DFT results

At the r2SCAN with HSE06 band edges level, a Zr antisite on the Sr site in Sr2Zr3O8 (C2/m) (at the allowed chemical potentials that minimize its formation energy) (remark: further charges may be stable) shows a formation energy with Fermi level in mid gap of -2.01 eV.
According to r2SCAN with HSE06 band edges, S-site N in paracostibite cobalt antimony sulfide (at the allowed chemical potentials that minimize its formation energy) has a formation energy with Fermi level in mid gap of 3.55 eV.
At the r2SCAN with HSE06 band edges level, O-site F in YZnAsO (P4/nmm) (at the allowed chemical potentials that minimize its formation energy) (remark: further charges may be stable) shows a formation energy with Fermi level in mid gap of 0.57 eV.
According to r2SCAN with HSE06 band edges, Rb-site Ba in RbZn4(BO3)3 (P2/c) (at the allowed chemical potentials that minimize its formation energy) has a formation energy with Fermi level in mid gap of -0.59 eV.